Computed values

Compound, Space group, Theory, Result
potassium lithium beryllium oxide (KLiBeO2), C2/c, r2SCAN, E_form -2.2 eV/atom
strontium magnesium hydride (Sr6Mg7H26), C2/m, derived from the RPA on formation and cohesion (on r2SCAN's orbitals), RPA-calculated energy of formation per atom of hydrogen -0.696 eV
Heusler AlCu2Hf, -, BEEF-vdW, total magnetic moment per atom 0.0 Bohr magnetons per atom
zirconium tantalum nitride (Zr4TaN4), I4/m, the RPA on the bulk modulus (on r2SCAN's orbitals), RPA bulk modulus 249 GPa